DFT results

formula  space group  system  functional  remark  surface energy [J/m²]
TaNiCu (11-20)  P-6m2  film 10.3 angstroms in thickness  WC  doubtful: it includes the strain energy of another functional's geometry  2.93
Mg5Y (10-10)  R32  film 6.4 angstroms in thickness  GGA-PBEsol  -  0.73
K2PbSSe (010)  P21/m  film 10.8 angstroms in thickness  r2SCAN+rVV10  doubtful: it includes the strain energy of another functional's geometry  0.31
RbBrF6  R-3m  (11-20) surface, 3.9 Å film  GGA-PBEsol  -  0.07
KBaBi (11-20)  P63/mmc  film 12.1 angstroms in thickness  vdW-DF2  doubtful: it includes the strain energy of another functional's geometry  0.39
V4Fe5Al (110)  P4/mmm  film 8.0 angstroms in thickness  PET-OMat-S (machine-learned potential)  -  2.38
Zn2Cr3O8 (100)  C2/m  film 9.5 angstroms in thickness  MACE-MPA-0 (machine-learned potential)  -  0.52
MnFe3Co2 (010)  Cmmm  film 17.9 angstroms in thickness  r²SCAN  -  2.71
B2PSb (11-20)  R3m  film 8.6 angstroms in thickness  PET-OMat-S+D3(BJ) (machine-learned potential)  -  1.43
ScTiTaO6  P42nm  (100) surface, 9.4 Å film  LDA+U  doubtful: it includes the strain energy of another functional's geometry  1.42
SrCa5S6 (010)  C2/m  film 6.0 angstroms in thickness  PET-MAD-S 1.6+D3(BJ) (machine-learned potential)  -  1.29
SrAl2H2 (11-20)  P-3m1  film 6.8 angstroms in thickness  r²SCAN  doubtful: it includes the strain energy of another functional's geometry  1.17
Fe3Si (0001)  P63/mmc  film 8.1 angstroms in thickness  HSE  doubtful: it includes the strain energy of another functional's geometry  1.57
Zn3SeTe2 (010)  Cc  film 6.3 angstroms in thickness  HSE  -  0.33
Sc2Ga3AlN6 (100)  C2/m  film 4.5 angstroms in thickness  mBEEF  doubtful: it includes the strain energy of another functional's geometry  2.33
Pd3Se (100)  Cmcm  film 11.5 angstroms in thickness  optB88-vdW  doubtful: it includes the strain energy of another functional's geometry  1.42